A barium interstitial in monoclinic TiBa2O4 was studied in hybrid DFT (HSE06) (remark: further charges may be stable), where its transition level above valence band (+2/+1) equals 4.69 eV, its transition level below conduction band (+2/+1) equals 1.07 eV, its transition level above valence band (+1/0) equals 5.02 eV and its transition level below conduction band (+1/0) equals 0.75 eV.
Within r²SCAN with HSE06 band edges, a magnesium-for-sodium substitution in monoclinic ZnNaPO4 [P21/c] (remark: further charges may be stable) is found to have an emission width at 300 K (hole capture at charge 0) of 0.96 eV.
A sulfur-on-zinc antisite defect in tetragonal Ga2ZnS4 [P-42m] (under the most favorable growth conditions for the defect) was studied in r²SCAN with HSE06 band edges (remark: further charges may be stable), where its formation energy with Fermi level at valence band top (charge +4) equals 1.03 eV, its formation energy with Fermi level at valence band top (charge +3) equals 0.48 eV, its formation energy with Fermi level at valence band top (charge +1) equals 0.95 eV, its formation energy with Fermi level at valence band top (charge 0) equals 1.84 eV, its formation energy with Fermi level at valence band top (charge -1) equals 4.12 eV and its formation energy with Fermi level at valence band top (charge -2) equals 6.32 eV.
Within DFT (r2SCAN), the (011) surface plane of orthorhombic Nb3AgO8 [Ibam] (outermost layer O, subsurface O and 2 O) is found to have a surface energy of 0.90 J/m2.
Within hybrid DFT (HSE06), a fluorine-for-sulfur substitution in monoclinic Ag3RbS2 [C2/m] (site multiplicity 4, Wyckoff letter i, coordinates 0.2, 0, 0.7) is found to have a transition level above valence band (+1/-1) of 0.62 eV and a transition level below conduction band (+1/-1) of 0.53 eV.
The (102) surface plane of tetragonal ZnPtC4N4 [P42/mcm] (outermost layer N (out of CN), subsurface C (out of CN) and CN, from the bulk band edges) was studied in hybrid DFT (HSE06), where its electron affinity equals 2.69 eV.
Within r²SCAN+rVV10, orthorhombic NpBr3 [Cmcm] is found to have a layer electron affinity of 4.01 eV, a layer thickness between outermost nuclei of 4.41 Å, a layer spacing in the crystal of 6.31 Å and a shortest contact between layers of 3.84 Å.
The (100) surface plane of cubic GaPd2Sc [Fm-3m] (outermost layer half a layer of Pd, subsurface ScGa) was studied in DFT (r2SCAN), where its tensile surface stress averaged over directions equals 1.6 N/m.